formula	space group	theory	spectral width of the hyperbolic region [eV]	chroma	L*	CIELAB a*	b* (yellowness/blueness)	lowest principal plasma energy [eV]
Ca4HoAl15	R-3m	r2SCAN	0.00	3	89	-3	-2	5.10